compound	case	functional	remark	²⁵Mg isotropic hyperfine coupling constant [MHz]	b(²⁵Mg) = (A∥ − a)/2 [MHz]
periclase (magnesium oxide)	B at the Mg position next to B at the Mg position, charge -1, spin 1/2, about C2v symmetry, nucleus: Mg with 6 O at 2.03 to 2.18 Å, 2.67 Å from the atom with the most spin, mean of 4 alike	DD-PBE0 on HSE06 geometries	the isotropic part lacks core polarization	1.04	0.10